We ran DFT-r2SCAN on Fe3As (space group P6_3/mmc) and found that its largest atomic magnetic moment is 2.78 Bohr magnetons, its saturation magnetic polarisation Js is 1.88 T, its absolute spin polarisation at the Fermi level is 36 % and its lowest energy among non-FM spin configurations, referenced to FM is 58 meV per magnetic atom.
When Li4Fe3CrO8 (space group R-3m) is calculated with r²SCAN+U, the net magnetization is 0.75 μ_B/atom.